Computed values

Task: estimate the DFT-r2SCAN result for Pb10ZnCdTe12 (C2/m).
Answer: mean Zn–neighbor distance (6 nearest neighbors) 2.991 angstrom and mean Cd–neighbor distance (6 nearest neighbors) 3.104 angstrom